First-principles data

* Ca₂SiGeO₆ (Fm3̄m): AM05 static dielectric constant 30.3
* BeZn₃Te₄ (P4̄3m), (001) in-plane biaxial strain of -3%: PBEsol static dielectric constant 10.6
* BeOsSi (I4mm): PBEsol static dielectric constant 33.2
* Li₂MgGeSeS₃ (P1): PBEsol static dielectric constant 7.4